{"formula": "Ir₂Si(100)/orthorhombic perovskite BaTiO₃(100) stack", "xc": "r2SCAN+rVV10", "remark": "this method failed a lab check: work of separation", "work per unit area to separate the interface into two free surfaces [J m⁻²]": 2.14}